Computed values

r²SCAN molecular dynamics run on Br-terminated Si(100)-(2×1) (one Br per dimer atom), one impact of a neutral 50 eV Ar atom, incident at 30° from the normal, on a line that passes 1.79 Å from Br 2.1 Å above the top and 1.40 Å from Si at the top, slab at 0 K, depths below the host's highest atom, negative above it (remark: one trajectory, not a mean) finished: kinetic energy of the slab (at 0.8 fs) = 0.00 eV, kinetic energy of the slab (at 5 fs) = 0.00 eV, kinetic energy of the slab (at 9.2 fs) = 0.00 eV, kinetic energy of the slab (at 13.4 fs) = 0.02 eV, kinetic energy of the slab (at 17.7 fs) = 0.19 eV, kinetic energy of the slab (at 22.2 fs) = 0.95 eV
r²SCAN molecular dynamics run on fluorinated (-111) surface of monoclinic HfO2 with 18.3 fluorine atoms per square nanometer, one impact of a neutral 25 eV Ar atom, at 75° polar incidence onto a 0 K slab, trajectory passing 0.66 Å from F 1.8 Å over the top and 1.29 Å from F 1.0 Å over the top, depths measured from the host's highest atom, positive downward, negative above (remark: one trajectory, not a mean) finished: kinetic energy of the slab (at 36.7 fs) = 0.02 eV, kinetic energy of the slab (at 42.7 fs) = 0.04 eV, kinetic energy of the slab (at 60.5 fs) = 0.04 eV, kinetic energy of the slab (at 75 fs) = 2.07 eV, kinetic energy of the slab (at 102.9 fs) = 6.17 eV, kinetic energy of the slab (at 125.6 fs) = 3.33 eV
r²SCAN molecular dynamics run on restructured variant of non-crystalline Si3N4 carrying both NH and F, one impact of a neutral 50 eV Ar atom, incident 30° off normal, on a line 0.63 Å from N 1.0 Å below the top and 1.27 Å from H 0.8 Å below the top, slab at 0 K, depth measured down from the highest host atom, negative above it (remark: one trajectory, not a mean; a learned potential made the glass) finished: kinetic energy of the slab (at 186.8 fs) = 10.95 eV, kinetic energy of the slab (at 307.2 fs) = 8.49 eV
r²SCAN molecular dynamics run on Mo(110) with 0.5 ML O in threefold hollows, (2×1), one impact of a neutral 25 eV Kr atom, perpendicular incidence, aimed 0.1 Å off the highest Mo atom, path 1.77 Å from O (1.1 Å above the top) and 1.78 Å from O (1.1 Å above the top), substrate at 0 K, depths from the host's highest atom, positive downward, negative above (remark: one trajectory, not a mean) finished: kinetic energy of the slab (at 63.2 fs) = 11.60 eV, kinetic energy of the slab (at 87.2 fs) = 10.50 eV, kinetic energy of the slab (at 111.2 fs) = 7.46 eV, kinetic energy of the slab (at 135.2 fs) = 5.21 eV, kinetic energy of the slab (at 183.2 fs) = 6.28 eV, kinetic energy of the slab (at 207.2 fs) = 9.43 eV